First-principles data

r²SCAN predicts that CeBiNpN2 (space group I4mm) has a reflectivity (450 nm) of 34 %, a reflectivity (550 nm) of 40 %, a reflectivity (633 nm) of 44 % and a reflectivity (650 nm) of 45 %.

r²SCAN gives Au3Ca2CuZn4 (space group P-4m2) a reflectivity (450 nm) of 70 %, a reflectivity (550 nm) of 74 %, a reflectivity (633 nm) of 79 % and a reflectivity (650 nm) of 80 %.

r²SCAN gives GaPt3Sc4 (space group R-3m) an occupation n_3d per Sc atom of 1.8, a Sc 3d-band center vs. EF (occupied states) of -2.75 eV, an occupation n_5d per Pt atom of 9.0, a Pt 5d-band center vs. EF (occupied states) of -3.76 eV, an occupation n_4s per Ga atom of 1.3 and a Ga 4s-band center vs. EF (occupied states) of -6.64 eV.

HSE predicts that FeO6RhSr2 (space group Fm-3m) has a theoretical energy gap for one spin direction of 3.14 eV.

r²SCAN predicts that Ca5MgPd6 (space group Immm) has a modulus of elasticity in shear of 22.5 GPa, an E of 60.4 GPa, a ν of 0.34, a ρ of 5.82 g/cm3, an incompressibility K of 64.9 GPa and a universal anisotropy of 0.45.

r²SCAN+rVV10 gives Ac2PuRb3Te6 (space group C2/m) a magnetisation μ0M of 0.12 T.

r²SCAN gives Ga2PdSc8 (space group C2/m) a formation energy per atom of -0.40 eV atom⁻¹.

r²SCAN gives Ge2LiPdTh (space group I-4m2) a reflectivity (450 nm) of 47 %, a reflectivity (550 nm) of 47 %, a reflectivity (633 nm) of 48 % and a reflectivity (650 nm) of 48 %.

r²SCAN shifted to the HSE06 gap predicts that KLaSiO4 (space group Pnma) has a photon energy at which the direct absorption coefficient reaches 1 μm⁻¹ of 6.65 eV, a theoretical absorption edge offset above Eg of 0.18 eV, a photon energy at which the direct absorption coefficient reaches 10 μm⁻¹ of 6.78 eV, a direct optical absorption coefficient α at λ = 589 nm of 0.00 per μm and an ideal solar conversion efficiency of a 0.5 micron thick PV cell without phonon-assisted absorption of 0.0 %.

r²SCAN gives B2Co3U (space group P6/mmm) a formation energy per atom of -0.35 eV atom⁻¹.

r²SCAN predicts that Y2Pt4GaAl (space group P-3m1) has a minimum platinum–aluminum bond distance d_min of 2.61 Å, a minimum platinum–gallium bond distance d_min of 2.61 Å and a minimum yttrium–platinum bond distance d_min of 2.93 Å.

r²SCAN+rVV10 predicts that La3ScSr3Te8 (space group R-3m) has an EFG Vzz (Sr) of -1.08 ×10²¹ V/m², an EFG asymmetry parameter η at the Sr site of 0.52, a Sr quadrupolar coupling constant CQ (absolute value) of 7.99 MHz, a Sr NQR frequency ν_NQR (highest line) of 1.30 MHz, an EFG Vzz (La) of -1.76 ×10²¹ V/m² and an EFG asymmetry parameter η at the La site of 0.27.